[rVV10] Hf1 Pt2 S5 Se1 (No. 156): elastic constant C44 = 15.71 GPa, Poisson's ratio (Hill average) = 0.241
[B3LYP] B1 Ga1 N2 (No. 115): calculated band gap = 5.03 eV
[DFT-PBEsol] Ga2 Pd1 Rh1 Ti2 (No. 187): phonon-limited resistivity at 300 K = 24.5 μΩ cm
[HSE06+D3(BJ)] S2 Sb4 Se1 Te3 (No. 6) (remark: doubtful: it includes the strain energy of another functional's geometry): energy of mixing from Sb2STe2 and Sb2SSe2 in the R-3m structure = 1.932 meV/atom
[DFT (r2SCAN)] Ge1 In2 Mg1 N4 (No. 82): volume = 13.5 Å³/atom
[DFT-PBEsol] L12 Pt3Ni (Pm-3m): volume = 14.0 Å³/atom
[DFT-PBEsol] In4PAs2Sb (R3m): bulk modulus = 53 GPa
[rVV10] S4 Se1 Sn1 (No. 10): lowest optical phonon at the zone centre (negative if imaginary) = -47.96 cm⁻¹
[PBEsol+DMFT] Bi1 Co1 Se1 (No. 31), same cell size and shape as CoBiTe: largest lasting moment of a d shell in the paramagnet = 0.394 μB, largest instantaneous moment of a d shell = 1.476 μB, mass enhancement of the quasiparticles = 1.727
[hybrid DFT (HSE06)] I4 K1 Rb2 Tl1 (No. 10), uniaxial strain ε = -1.2% along [100]: calculated band gap = 4.27 eV
[DFT (r2SCAN)] Cd3ZnS3Te (P3m1), -3% biaxial strain in the (0001) plane: lattice constant a = 4.052 Å, lattice constant c = 14.16 Å, density = 5.167 g/cm³, mean distance to the nearest neighbour = 2.488 Å, shortest distance from Zn to its first shell of neighbours = 2.323 Å, longest distance from Zn to its first shell of neighbours = 2.436 Å
[PET-MAD-S 1.6 (machine-learned potential)] As1 Cs5 Cu1 Sb1 (No. 160) (remark: without LO-TO splitting): top optical phonon = 251 cm-1